First-principles data

Calculations on monoclinic CoIrSi2 in P21, no. 4 with PET-OMat-S (machine-learned potential) yield a Voigt–Reuss–Hill shear modulus of 80.08 GPa and a Hill-averaged Young's modulus of 215.6 GPa. With PBEsol, we obtain for Sr2ZrSnO6 in P4/mmm a Voigt–Reuss–Hill shear modulus of 93.17 GPa, a Hill-averaged Young's modulus of 234.5 GPa, an elastic constant C11 of 283.4 GPa, an elastic constant C12 of 126.2 GPa and an elastic constant C13 of 79.70 GPa. With SevenNet-0 (machine-learned potential), we obtain for trigonal CrN4V2W in P-3m1, no. 164 a Voigt–Reuss–Hill shear modulus of 72.88 GPa, a Hill-averaged Young's modulus of 201.3 GPa, an elastic constant C11 of 430.2 GPa, an elastic constant C12 of 276.8 GPa, an elastic constant C13 of 134.6 GPa and an elastic constant C33 of 580.9 GPa. With MACE-MPA-0 (machine-learned potential), we obtain for monoclinic CrFeGeSi in P21, no. 4 a Voigt–Reuss–Hill shear modulus of 83.53 GPa and a Hill-averaged Young's modulus of 206.0 GPa.